compound & symmetry & case & functional & remark & result \\
\hline
isolated neutral Rh–Ba atom pair & - & lowest-lying state found, measured from the free-atom dissociation limit & scalar-relativistic LDA & not checked against measurements & pair potential V(r) at r = 1.4 Å 33.83 eV; pair potential V(r) at r = 1.5 Å 18.43 eV; pair potential V(r) at r = 1.6 Å 8.658 eV; pair potential V(r) at r = 1.8 Å -1.237 eV; pair potential V(r) at r = 2 Å -4.601 eV; pair potential V(r) at r = 2.2 Å -5.249 eV \\
antipolar Pbca HfO$_2$ co-doped with 3.12% Sc on the cation sublattice and 1.56% F on the anion sublattice & - & fully relaxed Hf$_{31}$ScO$_{63}$F supercell, one special quasi-random structure & r²SCAN+rVV10 & not checked against measurements & relative energy (polar Pca2_1 phase = 0) -18.5 meV per formula unit \\
HfWSi & Pnma & r²SCAN geometry, b < a < c setting & r2SCAN & - & Sharvin conductance per unit area through the (111) plane 0.330 ×10¹⁵ S/m² \\
gas-phase dissociative electron attachment e⁻ + ZnH(SMe) → ZnH⁻ + SMe & - & - & PBE0-D3(BJ)//ωB97X-D3(BJ) & not checked against measurements & thermochemical onset at 0 K 2.50 eV \\
isolated neutral Cr–Lu atom pair & - & energetically most favorable electronic state identified & scalar-relativistic r²SCAN & - & energy gap between the two lowest electronic configurations found at 1.8 Å 0.84 eV; energy gap between the two lowest electronic configurations found at 2 Å 0.34 eV; energy gap between the two lowest electronic configurations found at 2.2 Å 0.23 eV; energy gap between the two lowest electronic configurations found at 2.4 Å 0.41 eV \\
Si & - & V$_{Si}$-F$_{i}$ complex, charge 0, spin 1/2, about Cs symmetry, nucleus: Si with 4 Si at 2.35 to 2.36 Å, 3.74 Å from the atom with the most spin, mean of 2 alike & r²SCAN on HSE06 geometries & - & ∫(ρ↑ − ρ↓) dV over the atom's Voronoi cell 0.033 electrons \\
the gas-phase reaction RuF3 + SiH4 → RuHF2 + SiH3F & - & - & transition-state theory on CCSD(T)//PBE0-D3(BJ) & not checked against measurements; the reactants first form a complex; oxidative addition wasn't searched & log10 of the rate per molecule in s⁻¹ at a co-reactant partial pressure of 100 Pa and 300 °C 6.3; log10 of the rate per molecule in s⁻¹ at a co-reactant partial pressure of 100 Pa and 400 °C 5.8 \\
N dopant at the O site of amorphous In-Zn-O with cation ratio In:Zn = 5:1 & - & where the host O had bonds of 2.07 Å to Zn and 2.16, 2.19 and 2.33 Å to In, Fermi level at the bottom of the conduction band, with respect to 1/2 N$_2$ and 1/2 O$_2$ & r2SCAN & a learned potential made the glass; not checked against measurements, and a related check on crystals missed; one site in one model & energy required to form the defect in charge state -1 4.41 eV \\
Ga$_2$O$_3$ in the amorphous phase & - & O atom (neighbours Ga at 1.86 Å (which has 5 O), Ga at 1.89 Å (4 O), Ga at 1.91 Å (5 O); 2.31 Å from the defect) at an O vacancy (charge +2; the missing O was bonded to 4 Ga; nearest metals Ga at 1.9 Å, Ga at 2.1 Å, Ga at 2.4 Å, Ga at 2.6 Å and Ga at 3.1 Å) & r²SCAN with half a core hole & such values missed their lab check; a learned potential made the glass & E$_{onset}$(with defect) − E$_{onset}$(without defect) for the same atom's O K-edge absorption 0.32 eV; ΔE$_{centroid}$ (O K-edge XAS, relative to the same atom without the defect) 0.27 eV \\
C$_6$H$_6$_ads on tungsten (110) & - & - & RPBE//rev-vdW-DF2 & the same calculation in rev-vdW-DF2 missed its lab check on binding energies & G$_{ads}$ (harmonic), 10 Pa, 200 °C 0.21 eV; G$_{ads}$ (harmonic), 10 Pa, 300 °C 0.47 eV; G$_{ads}$ (harmonic), 10 Pa, 400 °C 0.72 eV \\
amorphous InGaZnO4 of low density (4.75 g/cm³) & - & O atom (bonded to 2 Ga and 1 Zn; 2.92 Å from the defect) at interstitial H (charge -1; as a hydroxyl; nearest metals Ga at 2.4 Å, In at 2.5 Å, In at 2.6 Å, In at 2.8 Å and Ga at 3.0 Å) & LAK on r²SCAN geometries & such values missed their lab check; a learned potential made the glass; it may ionize in a larger cell; metals trap two of the electrons, and in HSE06 such forms are almost never as stable as charge +1 & ¹⁷O QCC (C_Q) 4.16 MHz \\
amorphous SiO$_2$ with 4.1 OH per 100 Å² of surface & - & reaction [C2H3O2]* + Mo(NtBu)2(NMe2)2 → NMe2* + [C2H3O2]Mo(NtBu)2(NMe2) (Mo(NtBu)2(NMe2)2 = bis(tert-butylimido)bis(dimethylamido)molybdenum) at a full inhibitor layer of acetic acid (bound by AcOH + OH* → C2H3O2* + H2O; 3.4 per nm²), less one molecule per cell,, cell footprint 1.45 nm² & r²SCAN+rVV10 & an unconfirmed saddle; one patch of a glass that a learned potential made; the slab has a lower form & reacting Mo-O distance at the transition state 3.22 Å; reacting N-Si distance at the transition state 1.83 Å; reacting Mo-N distance at the transition state 2.43 Å; reacting O-Si distance at the transition state 2.24 Å \\
H/O/TiN(111) with a full O layer on the next-layer N sites and an H:O ratio of 1:3, H sitting on O & - & reaction OH* + EtOH → OEt* + H2O (EtOH = ethanol), 0.93 nm² supercell, gas pressure 10 Pa & transition-state theory on r²SCAN+rVV10 & this method missed its lab check on sticking probabilities & Arrhenius activation energy for reaction from the adsorbed state (250 °C) 2.26 eV; log10 of the pre-exponential factor for the reaction from the adsorbed state in s⁻¹ at 250 °C 12.2; decadic logarithm of the rate coefficient in s⁻¹ for reaction out of the adsorbed state at 250 °C -9.5; log10 k$_r$ (reverse reaction, k$_r$ in s⁻¹) at 250 °C -11.2; log10 of the reaction probability per surface collision at 250 °C -19.5 \\
(Ca, Ta)-codoped AlN in the rocksalt structure (4.17% and 2.08% of cation sites, respectively) & - & fully relaxed Al$_{45}$Ca$_2$TaN$_{48}$ supercell, one special quasi-random structure & LDA & the same calculation in r2SCAN+rVV10 missed its lab check & E − E$_{wz}$ 186.9 meV per formula unit \\
gas-phase conversion of WF$_6$ to W(SiCl$_3$)F$_5$ via silylation by SiHCl$_3$ with release of HF & - & - & ωB97M-V//ωB97X-D3(BJ) & not checked against measurements & H(products) − H(reactants) at 298 K 167.5 kJ/mol; Gibbs free energy of reaction at 100 °C and 1 bar 166.8 kJ/mol; Gibbs free energy of reaction at 200 °C and 1 bar 167.9 kJ/mol; Gibbs free energy of reaction at 300 °C and 1 bar 169.0 kJ/mol; Gibbs free energy of reaction at 400 °C and 1 bar 170.2 kJ/mol \\
BH adsorbed on Co(0001) & - & 0.85 nm² of surface per periodic cell & RPBE//rev-vdW-DF2 & not checked against measurements & adsorbate formation energy averaged over the layer, 21.2 nm⁻², with chemical potentials set by BH$_3$(g) and H$_2$(g) -0.88 eV; adsorbate formation energy averaged over the layer, 23.5 nm⁻², with chemical potentials set by BH$_3$(g) and H$_2$(g) -0.78 eV \\
aqueous conversion of [Ta(C6H4O2)2(OH)(H2O)2] (pentagonal bipyramidal, singlet, ligand bound by 4 phenolic O) to [Ta(C6H4O2)(C6H5O2)(OH)2(H2O)2] (pentagonal bipyramidal, singlet, ligand bound by 3 phenolic O, protonated at phenolic O) & - & balanced by liquid water; ligand, in any protonation state: catecholate & ωB97M-V/SMD//B3LYP-D4 with no outer waters & not checked against measurements & ΔG° at 25 °C 14.6 kJ/mol \\
Si(SiH$_3$)$_3$–Br + H$_3$PO$_4$ reaction in water (Si–Br cleavage, cluster model of Si following a halogen etch) & - & 3 additional explicit water molecules, 1 M etchant, associative mechanism & ωB97M-V/C-PCM//B3LYP-D4 & this method missed its lab check; the change with temperature is unreliable; rough, as its top isn't a saddle & common logarithm of the transition-state theory (TST) rate per bond per second in 1 molar etchant at 80 °C 6.5; common logarithm of the transition-state theory (TST) rate per bond per second in 1 molar etchant at 160 °C 5.9 \\
perovskite-type SrTiO$_3$ with 2 Nd and 1 vacancy, both on the Sr sublattice, per 4 formula units & - & lowest-energy configuration found, zero stress, space group Cm, pseudocubic axes with a ≤ b ≤ c & LDA & the same calculation in PBEsol on the r2SCAN+rVV10 structure missed its lab check & ion-clamped dielectric constant in the a direction 6.36; high-frequency relative permittivity ε$_∞$ in the b direction 6.30; cc component of the high-frequency dielectric tensor ε$_∞$ 6.35 \\
otherwise H-covered Ge(110) & - & reaction Ge2H6(g) → GeH3* + GeH3* (dissociative adsorption) at two bonded surface atoms (bare Ge and bare Ge), 1.36 nm² cell & RPBE//r²SCAN+rVV10 & r2SCAN+rVV10 missed its lab check on barriers; other bonds change too; the product isn't quite the equation's & barrier for the reverse reaction 0.56 eV \\
amorphous In-Zn oxide (In:Zn = 1:1) & - & Zn atom (with a share of the trapped electrons; neighbours O at 1.98, 2.06 and 2.10 Å; nearest metal Zn at 2.62 Å; 4.12 Å from the defect) at interstitial H (charge -1; as a hydroxyl; nearest metals Zn at 2.0 Å, In at 2.4 Å, In at 2.7 Å, In at 2.7 Å and In at 3.0 Å) & LAK on r²SCAN geometries & such values missed their lab check; a learned potential made the glass; metals trap two of the electrons, and in HSE06 such forms are almost never as stable as charge +1 & ⁶⁷Zn C_Q -19.4 MHz; EFG asymmetry parameter η 0.18 \\
polar orthorhombic (Pca21) ZrO2 with Ca on 3.12% of the cation sites and compensating vacancies on 1.56% of the O sites & - & (111) film at -1% biaxial strain, one quasi-random Zr31CaO63 cell & PBEsol & not checked against measurements & one third of the trace of the static dielectric tensor at fixed strain 25.8; ε$_⊥$ (static, normal to the film plane, fixed strain) 26.9; mean optical dielectric constant 5.44; clamped static relative permittivity along a (long axis) 22.0; static dielectric tensor component ε$_{22}$ at constant strain 27.2; ε$_{33}$^S (static, polar axis c) 28.1 \\
isolated neutral In–Cs atom pair & - & collision: head-on, energy: CM frame, electronic state: lowest found & scalar-relativistic ωB97M-V & not checked against measurements & classical turning point at 1000 eV 0.740 Å; classical turning point at 3000 eV 0.532 Å \\
isolated neutral Kr–Sb atom pair & - & for the lowest-energy unrestricted determinant found & scalar-relativistic r²SCAN & - & net number of unpaired electrons at 2.2 Å 1; net number of unpaired electrons at 2.4 Å 1; net number of unpaired electrons at 2.6 Å 3; net number of unpaired electrons at 2.8 Å 3; net number of unpaired electrons at 3 Å 3; net number of unpaired electrons at 3.25 Å 3 \\